formula, system, functional, remark, result
non-crystalline In-Zn oxide of metal composition In:Zn = 1:1, "In atom (neighbours O at 2.16, 2.21, 2.23, 2.25 and 2.32 Å; H at 1.80 Å; nearest metal Zn at 2.98 Å; 1.8 Å from the defect) at interstitial H (charge -1; as H on metal; nearest metals In at 1.8 Å, In at 2.7 Å, Zn at 2.9 Å, In at 2.9 Å and Zn at 3.5 Å)", LAK ΔSCF on r2SCAN geometries, "not checked against measurements; a learned potential made the glass; the structure isn't a minimum in HSE06; usually not the lowest form at this charge; without the cell's charged background, about 0.2 eV higher per unit of positive charge", core-level In 3d binding-energy shift (relative to its element's mean in the defect-free film) -0.37 eV
amorphous InGaZnO4, metal with a share of the trapped electrons at an O vacancy holding one H (charge -1; with two electrons trapped on metals), LAK ΔSCF on r2SCAN geometries, "not checked against measurements; a learned potential made the glass; without the cell's charged background, about 0.2 eV higher per unit of positive charge; most sites may ionize in a larger cell; some sites aren't minima in HSE06; some sites include a lasting rearrangement of the glass; most sites are probably less stable than at charge +1", "core-level In 3d binding-energy shift (relative to its element's mean in the defect-free film, mean over 50 sites where that is In) -0.46 eV; core-level In 3d binding-energy shift (relative to its element's mean in the defect-free film, lowest of 50 sites where that is In) -1.22 eV; core-level In 3d binding-energy shift (relative to its element's mean in the defect-free film, highest of 50 sites where that is In) 0.44 eV; core-level In 3d binding-energy shift (relative to its element's mean in the defect-free film, mean over the 14 sites where it's bonded to 3 O) -0.37 eV; core-level In 3d binding-energy shift (relative to its element's mean in the defect-free film, mean over the 22 sites where it's bonded to 4 O) -0.53 eV; core-level In 3d binding-energy shift (relative to its element's mean in the defect-free film, mean over the 4 sites where it's bonded to 4 O and 1 H) -0.56 eV"
"amorphous mixed oxide of indium, gallium and zinc in the atomic proportions 3:1:2", "In atom (with a share of the trapped electrons; neighbours O at 2.08, 2.12, 2.19, 2.20 and 2.34 Å; nearest metal Ga at 3.07 Å; 2.19 Å from the defect) at an O vacancy with one H 4.4 Å away (charge -1; as H on metal; the missing O was bonded to 3 In; the metals nearest to the vacant site are In at 1.5 Å, In at 2.2 Å, Ga at 2.5 Å, In at 2.7 Å and In at 3.5 Å)", LAK ΔSCF on r2SCAN geometries, "not checked against measurements; a learned potential made the glass; it may ionize in a larger cell; metals trap two of the electrons, and in HSE06 such forms are almost never as stable as charge +1; includes a lasting rearrangement of the glass; without the cell's charged background, about 0.2 eV higher per unit of positive charge", core-level In 3d binding-energy shift (relative to its element's mean in the defect-free film) -0.23 eV
"amorphous mixed oxide of indium, gallium and zinc in the atomic proportions 2:1:2", "In atom (neighbours O at 2.03, 2.12, 2.27, 2.34 and 2.53 Å; H at 1.80 Å; nearest metal Ga at 3.08 Å; 1.8 Å from the defect) at an O vacancy with one H 3.5 Å away (charge -1; as H on metal; the missing O was bonded to 2 In and 1 Zn; the metals nearest to the vacant site are In at 1.6 Å, Zn at 1.7 Å, Zn at 1.8 Å, In at 3.6 Å and Zn at 4.0 Å)", HSE06 ΔSCF on r2SCAN geometries, "not checked against measurements; a learned potential made the glass; metals trap two of the electrons, and in HSE06 such forms are almost never as stable as charge +1; without the cell's charged background, about 0.2 eV higher per unit of positive charge", core-level In 3d binding-energy shift (relative to its element's mean in the defect-free film) 0.13 eV